Crystal & Symmetry & Method & Shortest Ir–Ir distance [angstrom] & NN Co–Ir separation [angstrom] & NN Fe–Ir separation [angstrom] \\
\hline
Fe-Co-Ir compound FeCoIr$_4$ & Cmc2$_1$, No. 36 & r2SCAN & 2.62 & 2.63 & 2.63 \\